DFT results

When Pb2SnSeTe2 (Cm) (under biaxial strain of -0.75% in the (100) plane) is calculated with DFT-r2SCAN, the energy relative to the unstrained cell is 0.607 meV/atom and the mean in-plane stress, positive in tension is -0.377 GPa.

We ran DFT-r2SCAN on ZrNb5C6 (C2/m) and found that its mean distance from the Nb site to its 6 nearest neighbours is 2.254 Å.

When trigonal Se is calculated with PBE+D3(BJ), the lattice constant a is 4.057 Å, the lattice constant c is 5.132 Å, the density is 5.377 g/cm³, the mean distance to the nearest neighbour is 2.443 Å, the shortest distance from Se to its first shell of neighbours is 2.443 Å and the longest distance from Se to its first shell of neighbours is 2.443 Å. When Se (P3221) is measured, a = 4.36 Å (hexagonal, 298 K) and the density is 4.8 g/cm³ (grey, 298 K).

We ran LDA+U on cubic LaTiO3 and found that its density of states within about 0.2 eV of the Fermi level is 0.381 states/eV per atom.

We ran DFT-HSE06 on the rubidium lithium germanide Rb3LiGe4 (Pnma) and found that its calculated smallest direct gap is 1.644 eV.

We ran LDA (VWN) on the manganese nickel nitride Mn3NiN (Pm-3m) and found that its net magnetic moment is 0.00 μB per atom.

When TiCrCN (R3m) is calculated with PET-OMat-S (machine-learned potential) (remark: not the ground state; without LO-TO splitting), the highest zone-center phonon frequency is 667 cm⁻¹.

We ran DFT-PBEsol on 19H-SiC and found that its calculated band gap is 1.85 eV. In experiments on SiC (phase not stated), the band gap is 3.2 eV.

When the magnesium cadmium copper sulfide MgCd2CuS4 (P3m1) is calculated with DFT-PBEsol, the formation energy is -0.64 eV per atom.

We ran DFT-r2SCAN on In4BP5 (Cm) (under biaxial strain of -1% in the (001) plane) and found that its volume is 22.1 Å³ per atom.

When Si8Ge7C (F-43m) (under biaxial strain of +1% in the (001) plane) is calculated with DFT-PBEsol, the volume is 20.0 Å³ per atom.

We ran DFT-r2SCAN on SnSi4C5 (P3m1) (pressure: 1.5 GPa) and found that its volume is 11.3 Å³ per atom.